First-principles data

Compound  Space group  Case  Functional  Remark  Result
clean GaAs(110) (ε∥ = −1.5%)  -  reaction AsH3(g) → AsH2* + H* (dissociative adsorption; AsH2 goes to the Ga atom and H to the As atom) at two bonded surface atoms (bare Ga and bare As), 1.31 nm² slab cell  r²SCAN+rVV10  this method missed its lab check on barriers  Ea (relative to the adsorbed state) 1.20 eV; transition state energy with respect to the isolated reactants 0.54 eV; backward reaction barrier 0.70 eV
monoclinic hafnium oxide  #14  zirconium at the hafnium position paired with carbon at the oxygen position, charge +1, spin 1/2, on the O site with 3 Hf at a mean 2.08 Å, about C1 symmetry, nucleus: Zr with 6 O at 2.08 to 2.22 Å and 1 C at 2.14 Å, part of the defect, 2.14 Å from the atom with the most spin  hybrid DFT (HSE06)  -  ⁹¹Zr nuclear quadrupole coupling constant (NQCC) 55.4 MHz; quadrupole asymmetry parameter 0.69; Voronoi spin population of the atom 0.026 electrons; l = 0 projected spin population in the atom's PAW sphere 0.001 electrons; p-projected spin magnetization within the atom's PAW sphere 0.001 electrons; Nd↑ − Nd↓ in the atom's PAW sphere 0.012 electrons
InGaZnO4 quenched into the amorphous state at 270 K ps⁻¹  -  O atom (neighbours Ga at 1.79 Å (which has 4 O), Zn at 1.95 Å (5 O), Zn at 1.96 Å (4 O)), pristine, quenched model 7, 1 eV broadening, energies calibrated against the measured ZnO peak  r²SCAN with a full core hole  such values missed their lab check; a learned potential made the glass  O K-edge absorption onset at a cross section of 0.25 Mb 531.98 eV; normalized first moment of the O K-edge XAS spectrum over 528–548 eV 538.40 eV; energy of the 1st of 2 peaks in the oxygen K-edge X-ray absorption spectrum 536.2 eV; energy of the 2nd of 2 maxima in the oxygen K-edge X-ray absorption spectrum 539.0 eV
p(2×2)-O on Ru(0001) at a quarter monolayer in hcp hollows  -  band of the bend of CH bonded to two C and Pt (the 2nd highest in wavenumber of 5 such; one mode per cell) at the reacting site after the step Pt(MeCp)Me3 → C9H15Pt* + H* (Pt(MeCp)Me3 dissociates at a C-H bond of the ring's methyl), lateral cell size 1.0 nm²  r²SCAN+rVV10  such values missed their lab check in r2SCAN+rVV10; the product may have lower forms  harm. freq. 1249 1/cm; harmonic vibrational frequency upon H-to-D isotopic substitution 989 1/cm
CaF2  Fm-3m  interstitial F, net spin 1 μB at charge 0 and 0 μB at charge -1  HISS + one-dimensional multiphonon theory with HSE06 coupling  the carrier changes its orbital on the way; from an extrapolated curve; near or past the s-wave limit, so it only shows fast capture; such values missed their lab check badly, and real capture can be far faster  hole-capture cross section of the -1 charge state at 300 K, direct multiphonon process 1.4e-13 cm²
amorphous In-Ga-Zn oxide (In:Ga:Zn = 4:1:1)  -  O atom (bonded to 3 In; 3.25 Å from the defect) at an O vacancy with one H 4.2 Å away (charge -1; as H on metal; the missing O was bonded to 1 In and 2 Ga; the metals nearest to the vacant site are Zn at 1.7 Å, In at 1.8 Å, In at 2.3 Å, In at 2.4 Å and Ga at 3.5 Å)  DFT (r2SCAN)  not checked against measurements; a learned potential made the glass; metals trap two of the electrons, and in HSE06 such forms are almost never as stable as charge +1; without the cell's charged background, about 0.2 eV higher per unit of positive charge; with the core hole its sign may differ  O 1s BE shift (initial state only) vs. mean O BE of the defect-free film 0.01 eV; initial-state O 1s core-level shift (CLS) from the same atom's binding energy in the pristine structure -0.14 eV
reaction AlH3(N(CH3)3)* → AlH3* + N(CH3)3* on Al/Ni-terminated NiAl(110) precovered with 2.1 PF3 per nm²  -  simulation cell of 0.94 nm² in the surface plane  harmonic transition-state theory on RPBE//rev-vdW-DF2  only an estimate, as no saddle converged; may be too fast, as any rise to the separated fragments isn't counted  log10 kf(200 °C) in s⁻¹ 8.0; log10 kf(300 °C) in s⁻¹ 9.1; log10 kf(400 °C) in s⁻¹ 9.8; log10 of the reactive sticking probability at 300 °C, assuming no blocking by the layer -0.6
TiN(111), with a full layer of O in the places of the next N, and H on one O in three  -  Cl atom (in Cl3Ti; bonded to Ti; one of 3 alike) of the adsorbed product of the step O-H* + TiCl4 → O-TiCl3* + HCl, coverage 1.08 per nm²  r²SCAN ΔSCF on r²SCAN+rVV10 geometries  its lab check passed, but had no case like this; an idealized termination; the product may have lower forms  Cl 2p3/2 binding energy (referenced to the Fermi level, calibrated to one measured line) 197.92 eV
the aqueous cleavage of the Si-O bond of Si(CH2OH)(OH)2-OSiH3 (a cluster model of a low-k film or a silane's monolayer) by HF  -  3 further explicit waters, etchant at 1 mol/L, associative path  r²SCAN-D4/SMD//B3LYP-D4  this method missed its lab check  ΔG of the product complex vs. separated reactants (25 °C) 6.4 kJ/mol
amorphous multicomponent oxide with In, Ga and Zn cations in a mole ratio of 2:1:2  -  Ga atom (bonded to 4 O; 2.40 Å from the defect) at interstitial H (charge +1; as a hydroxyl; nearest metals Ga at 2.4 Å, Zn at 2.4 Å, Ga at 2.9 Å, Zn at 3.0 Å and In at 3.3 Å)  HSE06 on r²SCAN geometries  such values missed their lab check; a learned potential made the glass  ⁷¹Ga quadrupolar coupling constant C_Q -12.0 MHz
reaction Si2H6* → 2 SiH3* on Si-terminated PtSi(011) (axes b < a < c) precovered with 15.8 Si per nm²  -  simulation cell of 1.58 nm² in the surface plane  r²SCAN+rVV10//rev-vdW-DF2  not checked against measurements; the surface itself rearranges; the layer rearranges into a lower form than its reference; the search may have missed a lower arrangement of the layer  reaction energy relative to isolated adsorbed species, without coadsorbate interactions -1.40 eV
Cl on the Ni site at the coincidence interface between NiAl(110) and O-terminated α-quartz SiO2(0001)  -  substituting for Ni on the interface plane, one solute atom per 1.74 nm², matched at 15:8 surface cells, rotated by 30°, SiO2 strained by 2.9% and 0.8%  DFT (r2SCAN)  not checked against measurements; an idealized interface, with no sites tried inside the SiO2; the partner has distorted; the solute relaxes over 1 Å off that site  ΔE_seg from a substitutional site in bulk NiAl (negative = attractive) -5.09 eV